SCAN0 run on dry ice (CO2) (remark: doubtful: it includes the strain energy of another functional's geometry) finished: structural energy difference relative to the P42/mnm form = -10.10 meV/atom
SG4 run on CSe2 in Pa-3 (remark: doubtful: it includes the strain energy of another functional's geometry) finished: structural energy difference relative to the P42/mnm form = -9.75 meV/atom